A Mo substitutional in C (space group #227) (charge 0, spin 1, about Td symmetry, nucleus: C with 4 C at 1.52 to 1.54 Å, 5.07 Å from the atom with the most spin, mean of 12 alike) was studied in DFT-HSE06, where its A(¹³C) principal value (smallest in magnitude) equals 0.62 MHz, its A(¹³C) principal value (second largest in magnitude) equals 0.72 MHz, its A(¹³C) principal value (largest in magnitude) equals 1.08 MHz and its core-polarization contribution to the ¹³C isotropic hyperfine coupling constant equals 0.00 MHz.
Within r2SCAN+rVV10, one Kr atom in Nb2O5 with an amorphous structure (site of lowest insertion energy in one supercell, nearest atom of the unperturbed glass 2.88 Å from its center, tightest contact Kr–O 2.97 Å, thermal motion neglected) (remark: a learned potential made the glass) is found to have a guest harm. vib. freq. (highest, glass fixed) of 100 1/cm, an ω_harm of the guest (2nd highest mode, fixed host) of 80 1/cm and an ω_harm of the guest (3rd highest mode, fixed host) of 40 1/cm.
Within HSE06 on r2SCAN geometries, an O atom (bonded to 2 Ga and 1 Zn; 2.82 Å from the defect) at an O vacancy holding one H (charge +1; as H on metal; the missing O was bonded to 2 Ga and 1 Zn; nearest metals Ga at 1.8 Å, Zn at 2.2 Å, Ga at 2.9 Å, Zn at 3.1 Å and Zn at 3.2 Å) in amorphous In-Ga-Zn-O (In:Ga:Zn = 1:1:2) (remark: such values missed their lab check; a learned potential made the glass; includes a lasting rearrangement of the glass) is found to have a ¹⁷O quadrupole coupling constant (C_Q) of 5.80 MHz.
the aqueous cleavage of the Si-O bond of Si(OSiH3)(CH3)2-OSiH3 (a cluster model of a low-k organosilicate) by water (helped by NH3) (3 further explicit waters, etchant at 1 mol/L, associative path) was studied in r2SCAN-D4/SMD//B3LYP-D4 (remark: this method missed its lab check), where its Gibbs free energy of the reactant complex relative to the separated reactants at 25 °C equals 31.3 kJ mol⁻¹, its G_rel of the Si–O bond-forming, H-transfer transition state TS1 (25 °C, zero at separated reactants) equals 69.6 kJ mol⁻¹, its free energy ΔG of the reaction intermediate referenced to infinitely separated reactants (adduct, 25 °C) equals 70.4 kJ mol⁻¹, its ΔG of TS2 vs. separated reactants (Si–O cleavage, 25 °C) equals 81.1 kJ mol⁻¹ and its relative free energy of the product complex (PC) at 25 °C, with the sum of the isolated reactants set to zero equals 20.3 kJ mol⁻¹.
the reaction AlH(CH3)2* → Al(CH3)2* + H* on Al-terminated θ-CuAl2(001) precovered with 1.1 iPr-amd per nm² (1.83 nm² cell, iPr-amd: N,N'-diisopropylacetamidinate) was studied in r2SCAN+rVV10//rev-vdW-DF2 (remark: this method puts whole depositions too far uphill), where its reaction energy at infinite separation of the adsorbed species equals 0.43 eV.
rock-salt CaO with 2 Be for Ca in 16 formula units (one quasi-random cell, stress-free, space group P-1, pseudocubic axes a ≤ b ≤ c) was studied in PBEsol on r2SCAN+rVV10 geometries (remark: not checked against measurements), where its mean Born effective charge Z*_aa of O equals -2.25 e, its avg. O Born effective charge (BEC, bb component) equals -2.25 e and its ⟨Z*_cc⟩ of O equals -2.25 e.
A W–H defect pair (W_Hf–H_i) in monoclinic HfO2 (charge 0, spin 1/2, about C1 symmetry, nucleus: W with 1 H at 1.64 Å and 7 O at 2.01 to 2.23 Å, part of the defect and with the most spin) was studied in DFT-HSE06, where its spin-up minus spin-down electron count in the atom's Voronoi cell equals 0.784 electrons, its spin-up minus spin-down s occupation in the atom's PAW sphere equals 0.037 electrons, its p-orbital spin population in the atom's PAW sphere equals 0.002 electrons and its d contribution to the site's PAW-sphere spin magnetisation equals 0.771 electrons.
Within RPBE//rev-vdW-DF2, cleavage of SiH2I2* into SiHI2* + H* on a NbSi2(10-12) slab terminated by Si and pre-covered by 7.8 CH3O per nm² (1.53 nm² of surface per periodic cell) (remark: the surface itself rearranges; includes a transfer of charge that depends on the cell, and is probably overstated; the barrier may be too high, as the path starts above the reactants' lowest state; the layer rearranges into a higher form than its reference, and a lower one may exist; the barrier may be too low, as DFT didn't follow the whole path) is found to have an activation energy of the reverse reaction from the separately adsorbed products of 1.56 eV.
Within r2SCAN with a full core hole, an O atom (neighbours Ga at 1.89 Å (which has 5 O), Ga at 1.97 Å (4 O), Zn at 2.05 Å (4 O), Zn at 2.11 Å (4 O)) in amorphous Ga-Zn oxide (Ga:Zn = 1:1) (defect-free, quenched sample 7, 1 eV broadening, energy scale calibrated to ZnO's measured peak) (remark: not checked against measurements; a learned potential made the glass) is found to have a cross section at the 1st of 3 maxima in the O K-edge NEXAFS spectrum of 1.00 Mb, an absolute height of the 2nd of 3 peaks in the oxygen K-edge absorption spectrum of 0.95 Mb and an O K-edge NEXAFS cross section at the 3rd of 3 maxima of 1.06 Mb.
Within HSE06+D3(BJ)//r2SCAN+rVV10, a 4-atom Sn cluster on Si(111), with one H on each top Si atom (lowest form found, unreacted with the surface) (remark: the same calculation in r2SCAN+rVV10 missed its lab check; the intact adatom is only metastable; rests on an intact structure that is metastable against reacting with the surface; the flat form isn't level) is found to have an island binding energy per atom with respect to well-separated adatoms (> 0 if bound) of 1.55 eV.
one CO molecule on an unsupported monolayer of h-BN perforated by an 16-atom pore with the four-ring pyrene geometry and 10 singly H-capped rim atoms (the relaxed defect's faces differ, one named the top side) was studied in r2SCAN+rVV10 (remark: r2SCAN+rVV10 missed its lab check on the few such cases measured), where its E_ads,phys (upper side, < 0 if bound) equals -0.142 eV and its upper-side well-to-transition-state barrier for passage through the sheet equals 0.033 eV.
Within optB88-vdW//rev-vdW-DF2, the reaction N2H4* → 2 NH2* on Ir(211) precovered with 9.1 NH per nm² (1.09 nm² cell) (remark: not checked against measurements; the layer rearranges into a higher form than its reference, and a lower one may exist) is found to have a reaction energy at infinite separation of the adsorbed species of -0.93 eV.